When a surface Co atom (bonded to 9 Co, and to Cl and W of the adsorbate; level with the adsorbate-free surface's top heavy atom; one of 3 alike) beside the adsorbed product of the step WCl5 → WCl4* + Cl* on pristine Co(0001) (coverage 1.19 per nm²) is calculated with r²SCAN ΔSCF on r²SCAN+rVV10 geometries (remark: its lab check passed, but had no case like this; the program warned about the relaxation's electronic state; its calibration, in a metal, may not carry over; the product may have lower forms; about the mean of a spin-split line), the core-level Co 2p3/2 binding energy (from the Fermi level, calibrated to one measured line) is 778.30 eV.
We ran PBEsol ΔSCF on r²SCAN+rVV10 geometries on a surface Co atom (bonded to 6 Si, and to Cl and W of the adsorbate; 0.5 Å below the adsorbate-free surface's top heavy atom) beside reacted WOCl4 (split into Cl2OW (on Co and Si), Cl (on Si) and Cl (on Co and Si)) on CoSi2(111) (bare, Si-Co-Si termination) (coverage 0.91 per nm²) (remark: its lab check passed, but had no case like this; its calibration, in a metal, may not carry over; other products may be lower) and found that its core-level Co 2p3/2 binding energy (from the Fermi level, calibrated to one measured line) is 778.30 eV.